Calculated properties

Within hybrid DFT (HSE06), KIn₃I₄ (Cmmm) is found to have a ΔHf of -0.84 eV atom⁻¹.
Within DFT (r2SCAN), YLiO₂ (P6₃/mmc) is found to have a ΔHf of -3.12 eV atom⁻¹.
Within SevenNet-l3i5+D3(BJ) (machine-learned potential), Ga₃AlN₃P (R3m) is found to have a ΔHf of -0.51 eV atom⁻¹.
Within PET-OMat-S (machine-learned potential), Pd2Co8Ni (C2/m) is found to have a ΔHf of 0.04 eV atom⁻¹.
Within DFT (PBEsol), NaGaS2 (I-42d) is found to have a ΔHf of -0.96 eV atom⁻¹.
Within hybrid DFT (HSE06), RbSrRhF6 (F-43m) is found to have a ΔHf of -2.78 eV atom⁻¹.
Ti₃FeTe₆ (R3̄) was studied in PET-OMat-S (machine-learned potential), where its ΔHf equals -0.58 eV atom⁻¹.
Within DFT (r2SCAN), ZrNi₃Si₂ (C2/m) is found to have a ΔHf of -0.77 eV atom⁻¹.
Within PET-OMat-S (machine-learned potential), Co₅NiIn₆ (Cmmm) is found to have a ΔHf of 0.10 eV atom⁻¹.
Ag₃Cu₂NiIn₂ (R3m) was studied in DFT (LDA), where its ΔHf equals 0.02 eV atom⁻¹.
Cd₅HgO₆ (C2/m) was studied in DFT (r2SCAN), where its ΔHf equals -1.09 eV atom⁻¹.
CdHgZn₂S₄ (Aem2) was studied in DFT (r2SCAN), where its ΔHf equals -0.73 eV atom⁻¹.